In₃Cd₃Pd₂ (space group Amm2) | AM05 (remark: doubtful: it includes the strain energy of another functional's geometry) | energy of mixing ΔE_mix (reference states: PdIn₃ and PdCd₃, both in space group Cmcm) -11.94 meV atom⁻¹
InCd₅Pd₂ (space group P3m1) | PET-OMat-S (machine-learned potential) (remark: doubtful: the cell and its end members may not have kept one structure) | energy of mixing ΔE_mix (reference states: PdIn₃ and PdCd₃, both in space group Cmcm) -11.94 meV atom⁻¹